Calculated properties

Crystal  Symmetry  System  Functional  Result
In₂Al₈P₅Sb₅  Cm  uniaxial [010] strain of +3%  HSE06@PBE  calculated E_g^dir 1.232 eV
BeCdSeTe  P3m1  -  DFT (PBEsol)  wavenumber of the lowest-lying optical phonon at the Brillouin zone centre (negative if imaginary) 48.17 cm-1